Computed values

B3LYP gives Cu16InAl15Se24S8 [P1] a calculated fundamental gap including spin–orbit effects of 2.46 eV, a ρ$_{calc}$ of 4.31 g/cc and an E$_{hull}$ (compound itself excluded from the hull) of 9 meV/atom.

B3LYP gives Pb8Ti15GeO48 [Cm] a calculated fundamental gap including spin–orbit effects of 2.51 eV, a ρ$_{calc}$ of 6.06 g/cc and an E$_{hull}$ (compound itself excluded from the hull) of 60 meV/atom.

r2SCANh gives Ti16Sn8O47Se [Cm] a calculated fundamental gap including spin–orbit effects of 1.77 eV, a ρ$_{calc}$ of 5.40 g/cc and an E$_{hull}$ (compound itself excluded from the hull) of 98 meV/atom.

r2SCANh gives Cu16Si8PoSe16S7 [Pm] a calculated fundamental gap including spin–orbit effects of 1.65 eV, a ρ$_{calc}$ of 5.09 g/cc and an E$_{hull}$ (compound itself excluded from the hull) of 37 meV/atom.